{"compound": "AlZnMg", "space_group": "F-43m", "method": "r2SCAN", "cell volume per atom [Å3/atom]": 19.2}